Calculated properties

* TeSe₂ (C2), temp. 300 K: r2SCAN+rVV10 median speed of the phonons responsible for heat conduction along the hardest heat-flow direction 0.93 km s⁻¹, median phonon scattering time for heat-carrying modes in the direction of poorest heat conduction 9.9 ps
* yttrium sesquichloride (C2/m), temp. 600 K: r2SCAN+rVV10 lattice component of thermal conductivity (κl) 2.0 W/mK, lattice thermal conductivity κl in the absence of isotopic disorder 2.0 W/mK, lattice thermal conductivity including grain-boundary scattering (100 nm grains) 1.6 W/mK, lattice contribution to the thermal diffusivity 1.2 mm²/s, constant-volume volumetric heat capacity ρc_v 1.60 MJ/(m³ K), mode-heat-capacity-weighted average anharmonic linewidth as a percentage of frequency 2.7